## bare Cu(111), surface Cu atom (bonded to 9 Cu, and to P of the adsorbate; 0.1 Å above the adsorbate-free surface's top heavy atom) beside intact adsorbed PF3, coverage 1.14 per nm²
r²SCAN+rVV10 results
min. Cu-Cu bond distance: 2.54 Å
longest Cu-Cu bond distance: 2.55 Å
interatomic distance of the Cu-P bond (substrate to adsorbate): 2.14 Å